We ran GGA-PBEsol on Ir3Si (Pm-3m) and found that its bulk modulus is 330 GPa.